Computed values

YFe2GeSi (I4mm); PET-OMat-S (machine-learned potential); cell volume per atom 15.5 Å3/atom
BaO2 (Cmcm); GGA-PBEsol; lowest zone-center optical phonon frequency (negative if imaginary) 91.89 cm-1; ⟨ε$_{∞}$⟩ 3.173; zero-frequency electronic refractive index (directional average) 1.781 [expt.: BaO2 (I4/mmm): refractive index = 1.85 (at 589 nm, greatest principal value)]
SnGe$_{7}$Si$_{4}$ (P1), biaxially strained by -0.8% in the (001) plane; MACE-MPA-0 (machine-learned potential); cell volume per atom 22.9 Å3/atom
Cs2NaTa3O9 (P-3m1); HSE06 hybrid DFT; theoretical bandgap energy 3.33 eV